Calculated properties

compound, space group, theory, computed absorption onset relative to the band gap [eV], direct optical absorption onset E_onset at 10 μm⁻¹ [eV], absorption coefficient at 589 nm from direct transitions [per μm], ideal PCE at 0.5 μm absorber thickness (direct transitions only) [%]
Na4Ac3PuS8, R-3m, r2SCAN+rVV10 shifted to the HSE06 gap, 0.30, 4.33, 0.00, 2.9
YVIr2Sb2, Pmn21, r2SCAN shifted to the HSE06 gap, 0.63, 1.91, 23, 15.9
GaSiSe3, C2/m, r2SCAN+rVV10 shifted to the HSE06 gap, 0.58, 3.03, 0.00, 7.3
C16H9N3O2S2, P21, r2SCAN+rVV10 shifted to the HSE06 gap, 0.05, 2.29, 0.00, 17.5
Y3BiSe6, P21/m, r2SCAN shifted to the HSE06 gap + spin-orbit coupling, 0.06, 2.06, 11, 29.3
AcCoTcO6, P312, r2SCAN+U shifted to the HSE06 gap, 0.09, 2.97, 2.4, 18.5
CaFeAs2O7, P21/c, r2SCAN+U shifted to the HSE06 gap, 1.91, 5.56, 0.00, 0.5
TiNbO4, Cm, r2SCAN+U shifted to the HSE06 gap, 0.08, 1.43, 17, 24.6
CsNpPuCl6, C2/c, r2SCAN+rVV10 shifted to the HSE06 gap, 0.04, 1.44, 0.00, 26.5
TlAtBr2, R-3m, r2SCAN shifted to the HSE06 gap + spin-orbit coupling, 0.79, 2.61, 0.00, 7.3
Sr2ScOsO6, P21/c, r2SCAN shifted to the HSE06 gap, 0.96, 2.88, 0.00, 6.9
Bi2MnPdO6, R3, r2SCAN+U shifted to the HSE06 gap, 0.09, 1.50, 52, 30.4